Calculated properties

Calculations on the (100) GdScGe surface [#139] (6.3 Å slab) with HSE06 yield a work function of 3.6 eV.
With PBEsol, we obtain for the (001) CaLa₂Ni₄Ga₂ surface [#12] (8.0 Å slab) a work function of 2.6 eV.
With HSE06, we obtain for the (101) surface of V5S4 [I4/m] (8.8 Å film) a work function of 3.7 eV.
With r2SCAN, we obtain for a (110)-oriented film of RhNiAl₂ (about 12 Å thick, with gallium in place of the outermost aluminum) a work function of 4.9 eV.
Calculations on the (010) IrRh surface [#59] (11.4 Å slab) with rev-vdW-DF2 yield a work function of 5.6 eV.
Calculations on a (100)-oriented film of Pd₂AuIn₂ (thickness ≈ 11 Å, indices referred to the ordered cell, Sb substituted for the outermost In) with PBEsol yield a work function of 4.6 eV.
Calculations on the (10-10) Sr₂CaAg₃ surface [#164] (4.6 Å slab) with PBEsol yield a work function of 2.5 eV.
Calculations on the (100) Pt₃Cu₄ surface [#12] (10.4 Å slab) with HSE06 yield a work function of 4.7 eV.
With r2SCAN, we obtain for the (001) Mg₂LaY₂ surface [#63] (5.5 Å slab) a work function of 3.4 eV.
With optB88-vdW, we obtain for the (110) MgZrAg surface [#129] (11.6 Å slab) a work function of 3.6 eV.
Calculations on the (11-20) Pt₂NiSi₄ surface [#166] (9.4 Å slab) with HISS yield a work function of 5.0 eV.
With PBEsol, we obtain for a (100)-oriented film of W₂Pt₄Ni₃ (thickness ≈ 8 Å, indices referred to the ordered cell, Cu substituted for the outermost Ni) a work function of 4.3 eV.
Calculations on the (001) ScPtGe surface [#62] (3.7 Å slab) with HSE03 yield a work function of 3.2 eV.
With HSE06, we obtain for a (001)-oriented film of Zr₃NbBi (thickness ≈ 11 Å, indices referred to the ordered cell, As substituted for the outermost Bi) a work function of 3.9 eV.
With r2SCAN, we obtain for the (10-10) Ti₅Ta surface [#189] (13.0 Å slab) a work function of 3.2 eV.
With PBEsol, we obtain for the (10-10) CoPd surface [#164] (6.8 Å slab) a work function of 4.9 eV.